DFT results

Crystal, Space group, Functional, Conduction-band effective mass [m_0]
YGaAlN₃, No. 156, DFT (LDA), 0.23